Computed values

γ-VH2 in Fm-3m by rev-vdW-DF2 -> maximum phonon frequency without LO-TO splitting 1451 cm^-1, zero-point vibrational energy (ZPVE) 0.176 eV atom⁻¹, phonon entropy at 298 K per mole of formula units 26.9 J/(mol K)
amorphous InGaZnO4 (cooled at 270 K/ps), In atom (bonded to 6 O; 3.90 Å from the defect) at an O vacancy holding one H (charge -1; as H on metal; the missing O was bonded to 1 In, 1 Ga and 2 Zn; nearest metals Zn at 1.7 Å, Zn at 1.8 Å, Ga at 1.8 Å, In at 2.6 Å and Zn at 3.3 Å) by LAK on r²SCAN geometries (remark: such values missed their lab check, which had only other elements; a learned potential made the glass; it may ionize in a larger cell; metals trap two of the electrons, and in HSE06 such forms are almost never as stable as charge +1) -> ¹¹⁵In quadrupolar coupling constant C_Q -148 MHz
adsorbate-free Ir(111), N atom (in C2H6N; bonded to 2 C, and to Ir of the surface) of reacted ZrCp(NMe2)3 (split into C9H17N2Zr (on Ir) and C2H6N (on Ir)), coverage 0.98 per nm² by RPBE ΔSCF on r²SCAN+rVV10 geometries (remark: not checked against measurements; other products may be lower) -> N 1s BE shift (adsorbate-free surface WF added, ref. N bonded to 2 C and Zr in ZrCp(NMe2)3 gas) 0.41 eV
Si2CN4 (silicon carbodiimide nitride) in Aea2, substitutional Al on the Si site by DFT-r2SCAN -> number of unpaired spins in charge state 0 1, number of unpaired spins in charge state -1 0.0
clean tungsten (110) surface, reaction Ta(NtBu)(NMe2)3 → C10H26N4Ta* + H* (by C-H scission; Ta(NtBu)(NMe2)3 = (tert-butylimido)tris(dimethylamido)tantalum) at a full inhibitor layer of butanethiol (bound by BuSH → C4H9* + S* + ½ H2; 2.7 per nm²), less one molecule per cell,, 1.48 nm² cell, gas at 10 Pa by transition-state theory on rev-vdW-DF2//r²SCAN+rVV10 (remark: not checked against measurements; an unconfirmed saddle; the inhibitors move aside, over an unknown barrier; with estimated vibrations) -> Arrhenius E_a of the reaction from the adsorbed state at 250 °C 0.66 eV, log10 of the forward rate constant from the adsorbed state (s⁻¹) at 250 °C 6.7, log10 k_r (reverse reaction, k_r in s⁻¹) at 250 °C -0.6, base-10 logarithm of the reactive sticking coefficient, 250 °C -9.2
monoclinic zirconium oxide, zirconium–oxygen divacancy, charge -1, spin 1/2, on the O site with 3 Zr at a mean 2.09 Å, about C1 symmetry, nucleus: Zr with 7 O at 2.02 to 2.29 Å, 2.15 Å from the atom with the most spin by PBEsol on HSE06 geometries (remark: this charge is never the stable one; the isotropic part lacks core polarization) -> Zr-91 spin-dipolar hyperfine constant A_dip (A∥ = A_iso + 2A_dip) 0.55 MHz
NH2/NH3-terminated AlN(0001), with NH2 on 3/4 and NH3 on 1/4 of the topmost Al atoms, reaction N-H* + Ru(dmbd)(CO)3 → N-Ru(CO)3(dmbd·H)* (Ru(dmbd)(CO)3 = tricarbonyl(2,3-dimethylbutadiene)ruthenium), 1.00 nm² cell, gas at 10 Pa by transition-state theory on ωB97M-V//r²SCAN+rVV10 (remark: r2SCAN+rVV10 missed its lab check on sticking probabilities; includes a surface proton's move; the polar slab has an unscreened field; the product can fall back, so it assumes a further step that takes 1 s; with estimated vibrations) -> log10 of the net rate per site in s⁻¹ at 150 °C, for this reaction in the absence of competing ones -33.7, log10 of the net rate per site in s⁻¹ at 250 °C, for this reaction in the absence of competing ones -29.8, log10 of the net rate per site in s⁻¹ at 350 °C, for this reaction in the absence of competing ones -27.0, log10 of the net rate per site in s⁻¹ at 450 °C, for this reaction in the absence of competing ones -25.1
aqueous conversion of [WO2(OH)2(H2O)2] and C4H6O5 into [WO(C4H4O5)(OH)2] with elimination of 3 H2O, ligand, in any protonation state: L-malate by r²SCAN-D4/SMD//B3LYP-D4 with 12 explicit outer waters (remark: not checked against measurements, and ωB97M-V/SMD's mean absolute error on binding constants is 1.8 log units) -> log10(K_eq) at T = 25 °C 5.4
a-Al2O3 slab with 7.2 surface OH per nm², reaction O-H* + MoCl5 → O-MoCl4* + HCl, 1.11 nm² cell by rev-vdW-DF2//r²SCAN+rVV10 (remark: not checked against measurements; one patch of a glass that a learned potential made; other bonds change too; the slab has a lower form) -> final-state energy with products adsorbed, relative to reactants at infinite separation -1.81 eV, E(separated products) − E(separated reactants) -1.32 eV, product desorption energy 0.48 eV
reaction Ru(EtCp)(dmpd)* → Ru(CH3C(CH)CHC(CH2)CH3)(EtCp)* + H* on Ru(0001) precovered with 7.5 NH per nm², 1.59 nm² cell, dmpd: 2,4-dimethylpentadienyl by RPBE//rev-vdW-DF2 (remark: any barrier to entering the layer is left out) -> apparent activation barrier, referenced to the gas-phase reactant 2.28 eV
MoO2Cl2 + Si2Cl6 → MoO2(SiCl3)Cl + SiCl4 (silylation, gas phase) by r²SCAN-D4//ωB97X-D3(BJ) (remark: not checked against measurements) -> enthalpy barrier at 298 K with respect to the free reactants on the singlet potential energy surface 223.2 kJ/mol
decomposition of chemisorbed or physisorbed CH3N(CH3)CCH2 to surface-bound CH3N(CH3)CCH and H on Al/Ni-terminated NiAl(110) by harmonic transition-state theory on r²SCAN+rVV10//rev-vdW-DF2 (remark: the same calculation in rev-vdW-DF2 missed its lab check on barriers) -> decadic logarithm of the forward rate coefficient in s⁻¹ at 200 °C 7.2, decadic logarithm of the forward rate coefficient in s⁻¹ at 300 °C 8.5, decadic logarithm of the forward rate coefficient in s⁻¹ at 400 °C 9.4, 300 °C reverse rate constant per site at unit coverages, log10(k/s⁻¹) 6.2
MoSi2 (molybdenum disilicide), surface step with line direction [1-11] on the (110) plane, C11b structure, unreconstructed, one layer high, from the vicinal (3 2 -1) surface with terraces 9.8 Å wide, second lowest-energy edge termination in PBEsol at midway chemical potentials, whose least coordinated atom is Si with 5 neighbours, with 1 more Si atom per period than the crystal and its terraces would have, mean over the Mo atoms with 8 neighbours within 3.13 Å by DFT-PBEsol -> outward displacement from the bulk position normal to the vicinal surface -0.11 angstrom, average bond length change relative to bulk -1.2 %, centre of the occupied d band (ε_d − E_F) -2.35 eV
isolated neutral Ti–Rh diatomic system, lowest electronic state found, classical scattering by the repulsive part of the potential, by centre-of-mass energy by scalar-relativistic MP2 (remark: not checked against measurements; less sure, as one determinant describes the pair poorly; far from CCSD(T), as second order isn't enough) -> transport cross-section σ_tr at E = 100 eV 3.59 Å², transport cross-section σ_tr at E = 300 eV 2.36 Å², transport cross-section σ_tr at E = 1000 eV 1.35 Å², transport cross-section σ_tr at E = 3000 eV 0.693 Å²
gas-phase dissociation Si(O)HMe⁻ → Si(O)Me⁻ + H by ωB97M-V//ωB97X-D3(BJ) (remark: not checked against measurements) -> ΔE_diss(0 K) 2.10 eV
porous OSG (SiCOH) with CH3/Si = 2/3 (Si27C18O45H54 cell), one H2 molecule, at one cell's bottleneck, centred 1.94 Å from the nearest atom of the undisturbed glass, closest contact H to H 2.32 Å by PBE0-D3(BJ) on r²SCAN+rVV10 geometries (remark: not checked against measurements; the glass is a bond-switching model; one of the path's saddles is unconfirmed, so the barrier may be too low) -> overall permeation barrier along the optimal minimum-energy path (MEP) through the glass, referenced to the isolated gas species -0.02 eV, diffusion barrier (highest point on the lowest-barrier path through the glass, relative to the lowest-energy site) 0.08 eV
bare CoO(100), reaction Co* + TiCl4(g) → [1 Ti in Co's place, with 2 Cl adsorbed]* + CoCl2(g) at a top Co atom (originally bonded to 5 O), 1.42 nm² cell by rev-vdW-DF2//r²SCAN+rVV10 (remark: not checked against measurements; a structure isn't fully relaxed; its electronic state is in doubt) -> ΔE of the conversion reaction -1.22 eV
gas-phase dissociative electron attachment e⁻ + PH2(tBu) → PH2 + tBu⁻ by B2GP-PLYP-D3(BJ)//ωB97X-D3(BJ) (remark: not checked against measurements) -> reaction threshold energy from thermochemistry at 0 K 2.85 eV
N on O's site with added F near the interface of amorphous Al2O3 on amorphous InGaZnO4, 2.5 Å into the amorphous InGaZnO4 from interface 1 by DFT-r2SCAN (remark: one site in one model; the glass itself may hold the carrier; includes a wider rearrangement of the stack; an unsure charge correction; the same calculation in HSE06 missed its lab check) -> E_t − E_v (+1/-2), a-InGaZnO4 0.99 eV
an adatom of Sb on free-standing monolayer 2H-WSe2 by rev-vdW-DF2 (remark: not checked against measurements) -> binding energy of the free neutral atom to the sheet (positive if bound) 0.30 eV
amorphous In-Zn mixed oxide with a molar In-to-Zn ratio of 5:1, In atom (bonded to 5 O; to 6 O without the defect; 2.44 Å from the defect) at interstitial H (charge -1; as a hydroxyl; nearest metals In at 2.4 Å, In at 2.7 Å, In at 2.7 Å, In at 2.7 Å and In at 2.8 Å) by LAK on r²SCAN geometries (remark: such values missed their lab check, which had only other elements; a learned potential made the glass; it may ionize in a larger cell; metals trap two of the electrons, and in HSE06 such forms are almost never as stable as charge +1) -> ¹¹⁵In quadrupolar coupling constant C_Q -269 MHz
the gas-phase reaction NiI → Ni + I by ωB97M(2)//PBE0-D3(BJ) (remark: spin-orbit coupling is treated only roughly; a ground state's spin is unsure) -> bond strength as the dissociation enthalpy at T = 298 K 306.0 kJ/mol
a-SiO2 slab with 4.1 surface OH per nm², MoO2Cl2 adsorbed on a full inhibitor layer of bis(dimethylamino)dimethylsilane (bound by SiMe2(NMe2)2 + H* → SiC4H12N* + C2H7N; 2.1 per nm²), 1.45 nm² cell, gas at 10 Pa by transition-state theory on HSE06-D3(BJ)//r²SCAN+rVV10 (remark: not checked against measurements; one patch of a glass that a learned potential made; the slab has a lower form; with estimated vibrations) -> log10 of the equilibrium site occupancy (fraction of sites) by the intact molecule at 400 °C, neglecting reactions -7.5
gas-phase dissociative ionization e⁻ + MoMeCl3 → MoCl3 + CH3⁺ + 2 e⁻ by ωB97M-V//ωB97X-D3(BJ) (remark: not checked against measurements) -> reaction threshold energy from thermochemistry at 0 K 11.96 eV
zircon-type hafnium orthosilicate, complex of H in an interstitial position and a vacancy on the O sublattice, charge -1, C1 symmetry, local vibrational mode: the 2nd highest of 2 by RPBE at r²SCAN's lattice (remark: may lie within the host's longitudinal optical band) -> harmonic wavenumber ν̃ 1145 cm^-1
adsorbed SiF3I on the Si-terminated (011) surface of MnP-type RhSi (axis convention b < a < c) by rev-vdW-DF2 -> shortest interfacial I–Rh bond, adsorbate I to surface Rh 3.02 angstrom, largest F-Si bond length inside the adsorbate 1.59 angstrom, intramolecular Si–I bond length of the adsorbed species 2.44 angstrom
H interstitial in amorphous In-Ga-O (In:Ga = 1:2), 180-atom sample no. 5, Fermi level at the conduction band minimum, against ½H2 by HSE06 (relaxed in HSE06) (remark: a learned potential made the glass; the activation energy is too high, to judge by measurements) -> sum of the lowest formation energy and the long-range migration barrier, charge +1 0.65 eV
amorphous In-Ga-Zn oxide (In:Ga:Zn = 2:1:2), O atom (bonded to 2 In and 2 Zn at 1.97 to 2.19 Å), defect-free, quenched sample 1 by LAK on r²SCAN geometries (remark: such values missed their lab check; a learned potential made the glass) -> C_Q(¹⁷O) -1.97 MHz
gaseous [InH2I]2 by PBE0-D3(BJ) -> dipole moment 0.43 D, energy of the highest occupied molecular orbital -7.66 eV, computed ε_LUMO − ε_HOMO 6.25 eV, ZPE correction to the electronic energy 70.1 kJ/mol, S°_298 428 J/(mol K), harmonic IR peak position of the most intense band 549 cm^-1
the transition state in the aqueous cleavage of the W-O bond of WO2(OH)-OWO2OH (a cluster model of WO3) by water, 3 further explicit waters, in pure water, hydrolysis; at this point: W-O breaks by B3LYP-D4/C-PCM -> length of the W–O bond to the leaving group 2.830 angstrom, magnitude of the imaginary wavenumber 58 cm^-1
conversion of Al(CH3CH(CH2)CH3)3 and Ta(CH3)3Cl2 into Al(CH3CH(CH2)CH3)3Cl and Ta(CH3)3Cl (all adsorbed) on the aluminum-terminated (110) face of Al3Ta by r²SCAN+rVV10//rev-vdW-DF2 (remark: the same calculation in rev-vdW-DF2 missed its lab check; an adsorbed state has a lower form, perhaps behind a barrier; a lower minimum lies just before the saddle; the top lies below the separated reactants or products) -> E_a relative to separately adsorbed reactants -0.25 eV
6-atom aluminum cluster on the (111) surface of copper, lowest flat-lying form by r²SCAN+rVV10 -> min. d(Al–Al), intracluster 2.65 angstrom, shortest adsorbate–Cu(surface) distance 2.38 angstrom, net atomic charge summed over the cluster, Bader method 3.73 e, Hirshfeld net spin population N↑ − N↓ of the cluster 0.0 μB, cluster–support adhesion energy, E_adh (gas-phase cluster fixed in the adsorbed geometry as reference, positive for binding) 12.05 eV